Simulation summary

crystal  symmetry  case  functional  remark  result
tetragonal (P42/nmc) HfO2 with Sc on 6.25% of the cation sites and compensating vacancies on 1.56% of the O sites  -  clamped to the polar phase's (111) plane at +3% biaxial strain, in its own lowest orientation, one quasi-random Hf30Sc2O63 cell  r²SCAN  not checked against measurements; the tetragonal cell is distorted, and is tetragonal only on average  ⟨ε_∞⟩ 4.61
the gas-phase dissociative electron attachment e⁻ + GaFI2 → GaFI⁻ + I  -  -  ωB97M-V//ωB97X-D3(BJ)  not checked against measurements  thermochemical threshold E_th(0 K) -0.40 eV
fluorinated w-ZnO(101̄0) (11.9 F/nm²)  -  reaction Zn* + 2 F* + CH3CN(g) → Zn vacancy + ZnF2(CH3CN)(g) at a top Zn atom (originally bonded to 4 F and 1 O), 1.34 nm² cell  r2SCAN+rVV10  not checked against measurements; the surface is metastable, as it has a lower form  total reaction energy per atom removed 2.07 eV
ordered Hf₀.₅Zr₀.₅O₂  Pc  hydrogen–fluorine complex (Hᵢ–F(O)), polar orthorhombic phase, Hf and Zr in alternate (001) planes, charge -2, at a 3-fold site of O, C1 symmetry, atom: the defect's F, with 1 Hf, 1 H, 2 Zr and 4 O as neighbours  r²SCAN  -  largest eigenvalue of the on-site force-constant matrix (all other atoms held fixed) 12.3 eV/Å²; intermediate principal value of the onsite force-constant tensor Φ_ii (all other atoms clamped) 8.66 eV/Å²; lowest eigenvalue of the single-atom Hessian (all other atoms frozen) 5.01 eV/Å²
insertion CuI(g) + SiH₂(g) → Cu(SiH₂I)(g)  -  -  ωB97X-D3(BJ)  -  q_Hirshfeld(Cu) in the product 0.26 e; q_Hirshfeld(Si) in the product 0.03 e
amorphous Al2O3 with 7.2 OH per nm², carrying the product of O-H* + Ru(PhEt)(Et-chd) → O-Ru(PhEt)(Et-chd·H)*  -  reaction Ru(PhEt)(Et-chd·H)* + H2 → RuH(PhEt)* + Et-chd·H2, 1.11 nm² cell  HSE06-D3(BJ)//r2SCAN+rVV10  not checked against measurements; one patch of a glass that a learned potential made; the slab has a lower form  energy of the adsorbed products relative to the separated reactants -1.26 eV; E(separated products) − E(separated reactants) -1.29 eV; byproduct desorption energy, E_des -0.03 eV
gaseous LaMe2(OH)⁺  -  doublet, cation of: hydroxodimethyllanthanum  ωB97X-D3(BJ)  -  smallest lanthanum–carbon internuclear separation (central atom to ligand) 2.410 Å; longest La–C distance from the central atom to a ligand 2.838 Å; interatomic distance d(La-O) 2.087 Å; bond angle ∠(C–La–C) 90 deg; narrowest C–La–O angle 95 deg; largest ∠C–La–O 104 deg
amorphous InGaZnO4  -  Ga atom (neighbours O at 1.82, 1.86 and 1.90 Å; H at 1.60 Å; nearest metal In at 3.17 Å; 1.6 Å from the defect) at an O vacancy holding one H (charge 0; as H on metal; the missing O was bonded to 1 In, 1 Ga and 1 Zn; nearest metals Ga at 1.8 Å, In at 2.0 Å, Zn at 2.5 Å, Zn at 2.8 Å and Ga at 3.6 Å)  r²SCAN  a learned potential made the glass; it may ionize in a larger cell; this form is never the stable one in HSE06  s contribution to the local spin moment in the PAW sphere -0.004 electrons; p-orbital spin population in the atom's PAW sphere 0.002 electrons; d-projected spin population within the atomic PAW sphere 0.010 electrons